Compound & Symmetry & Theory & Calculated VBM–CBM gap [eV] & expt. \\
\hline
Zr6C2B & P-31m & hybrid DFT (HSE06) & 0.0 & - \\
TiCu2Si & F-43m & hybrid DFT (HSE06) & 0.0 & - \\
CuAl5 & Pmmm & hybrid DFT (HSE06) & 0.0 & - \\
V2O5 & C2/m & DFT-PBEsol & 1.2 & V2O5 (Pmmn): band gap 2.1 eV \\